r²SCAN+rVV10 predicts that the reaction CBr4(g) → CBr3* + Br* (dissociative adsorption; CBr3 goes to the As atom and Br to the Ga atom) at two top atoms that face each other across a trough (bare Ga and bare As) on bare GaAs(110) surface (cell cross-section 1.35 nm² parallel to the surface) has a new C-As bond length in the product of 2.03 Å and a new Br-Ga bond length in the product of 2.36 Å.